First-principles data

| Formula | Space group | Case | Method | Remark | Result | lab value |
|---|---|---|---|---|---|---|
| Ba4Zr3SnO12 (barium zirconium tin oxide) | P4/mmm, tetragonal | (001) biaxial strain, ε = -1% | rigid-ion Morse (force field) | - | lowest optical phonon at the zone centre (negative if imaginary) 65.51 cm⁻¹ | - |
| hcp Nb | P63/mmc | - | LDA | - | lowest optical phonon at the zone centre (negative if imaginary) -71.29 cm⁻¹ | - |
| SiMoO5 | Amm2, orthorhombic | - | PBEsol | - | lowest optical phonon at the zone centre (negative if imaginary) 114.7 cm⁻¹ | - |
| antifluorite Mg2Sn | Fm-3m | at 2 GPa | LDA | - | lowest optical phonon at the zone centre (negative if imaginary) 210.3 cm⁻¹ | - |
| intermetallic Mn2FeNi3 | Pmmm, orthorhombic | - | MEAM (force field) | - | lowest optical phonon at the zone centre (negative if imaginary) 96.29 cm⁻¹ | - |
| ordered NiGe0.5Si0.5 | Pmc2_1, orthorhombic | - | SevenNet-0 (machine-learned potential) | - | lowest optical phonon at the zone centre (negative if imaginary) 89.57 cm⁻¹ | - |
| pyrite-type CdS2 | Pa-3 | - | PBEsol | - | lowest optical phonon at the zone centre (negative if imaginary) 51.93 cm⁻¹; mean electronic relative permittivity 8.048; long-wavelength refractive index (mean over directions) 2.837; birefringence (extraordinary less ordinary index) 0.000 | - |
| rutile HfO2 | P42/mnm | - | PBEsol | - | lowest optical phonon at the zone centre (negative if imaginary) 96.33 cm⁻¹; mean electronic relative permittivity 4.724; long-wavelength refractive index (mean over directions) 2.173; birefringence (extraordinary less ordinary index) 0.134 | HfO2 (phase not stated): electronic permittivity = 4 (from refractive index squared), refractive index = 2.08 (at 600 nm, 298 K) |
| VTaCSi | R3m, rhombohedral | - | PBE | - | lowest optical phonon at the zone centre (negative if imaginary) 137.4 cm⁻¹ | - |
| ordered GaP0.875Sb0.125 | Cm, monoclinic | - | PET-OMat-S (machine-learned potential) | - | lowest optical phonon at the zone centre (negative if imaginary) 44.56 cm⁻¹ | - |
| Al3PAsSb | P3m1, trigonal | constrained to the Ga3PAsSb lattice | PET-MAD-S 1.6 (machine-learned potential) | - | lowest optical phonon at the zone centre (negative if imaginary) 57.42 cm⁻¹ | - |
| PbO | Pmn21 | +1.6% biaxial strain in the (010) plane, other dimensions held | LDA | doubtful | lowest optical phonon at the zone centre (negative if imaginary) 48.53 cm⁻¹ | - |